Formula  Symmetry  System  Functional  Remark  Result
Mg3RhCu2In3  -  (10-10) film, about 13 Å thick (on the ordered crystal's own axes), with Hg for the outermost In  HSE06  -  DOS within ~0.2 eV of EF 0.306 states/eV per atom
Li4Nb4O7S  Cm  -  PBEsol  -  effective mass of electrons 2.05 m_e
Rb2CaZnF6  Fm-3m  neutral F interstitial, 40-atom cell  r2SCAN+rVV10  -  total spin moment per cell 1 Bohr magnetons; largest on-site spin moment 0.501 Bohr magnetons
NaAlPO4F  C2/c  neutral Al-on-P antisite, 48-atom cell, from the pure elements  r2SCAN  -  E_form 4.68 eV
(010)-oriented AlGePSr2 surface  P2_1/m  12.7 Å slab  LDA  -  E_vac − E_VBM 3.18 eV
Cu3Au-type MnNi3  -  Be substituting for Ni, 1-in-24 replacement  PET-OMat-S (machine-learned potential)  -  energy of substitution -0.24 eV
6H-Ba4O9Ta2  P6_3/m  S substituting for O (5-fold site), 1-in-18 replacement  MACE-MPA-0 (machine-learned potential)  -  energy of substitution 3.25 eV
MgAuIn  P-62m  neutral Au vacancy (next to 3 In and 6 Mg), 27-atom cell  optB88-vdW  -  DOS within ~0.4 eV of EF 0.322 states/eV per atom
(010)-oriented CSi3Sn2 surface  Cm  5.8 Å slab  r2SCAN  -  surface formation energy 1.13 J m⁻²
(101)-oriented CrV5W4 surface  P4/mmm  11.8 Å slab  r2SCAN  -  work function 3.95 eV
Co7P4  P-6m2  neutral vacancy on the P sublattice (8-fold site), supercell of 33 atoms, under cobalt-rich conditions  TM  doubtful: it includes the strain energy of another functional's geometry  E_form 2.05 eV
CoNiSi  Pnma  (110) surface, 4.4 Å film  HSE06  doubtful  work function 4.78 eV
(111)-oriented PPd2 surface  Fm-3m  13.0 Å slab  PBEsol  doubtful  DOS within ~0.2 eV of EF 0.654 states/eV per atom
Ag8Sc10SiSn  I4/mmm  -  PET-MAD-S 1.6 (machine-learned potential)  -  volume 20.1 A^3/atom
AgZnVO4  I-4  (100) surface, 5.1 Å film  HISS  -  electron affinity 3.77 eV
(101)-oriented La4ScY4 surface  I4/mmm  9.1 Å slab  PBEsol  -  calculated electronic band gap 0.00 eV
InAl3PSb3  Pmm2  neutral Sb vacancy (site 2 of 3), 32-atom cell  PBEsol  -  total spin moment per cell 0.926 Bohr magnetons; largest on-site spin moment 0.042 Bohr magnetons
AlInS3  Cmc2_1  2D sheet, 3 layers thick  TM  -  calculated minimum direct band gap 2.530 eV
GdMn2Si2  I4/mmm  (100) surface, 5.8 Å film  HSE06  -  net magnetic moment μ 2.93 μB/atom
Co5V3  Cmmm  neutral vacancy on the Co sublattice (site 1 of 3), periodic cell with 32 atoms  PBEsol+DMFT  -  highest long-lived on-site d-electron moment in the paramagnetic (PM) phase 0.361 Bohr magnetons; max. d-shell μ_inst 1.892 Bohr magnetons
AlSeO4F  P-1  neutral F interstitial, 28-atom cell, from the pure elements  PBEsol  -  E_form 1.03 eV
CaITeTl  R3m  neutral vacancy on the Ca sublattice, 28-atom host supercell, chemical potentials taken from the elemental phases  SevenNet-l3i5 (machine-learned potential)  doubtful: it includes the strain energy of another functional's geometry  E_form 3.86 eV
(010)-oriented CoGeSc2Si surface  C2/m  7.8 Å slab  r2SCAN  -  average nearest-neighbour interatomic distance 2.436 angstrom; slab thickness d between the centres of the outermost atoms 6.405 angstrom; minimum interatomic distance 2.145 angstrom
(110)-oriented AlNb2Ru3 surface  P4/mmm  6.6 Å slab  r2SCAN+D3(BJ)+SOC  -  work function 4.62 eV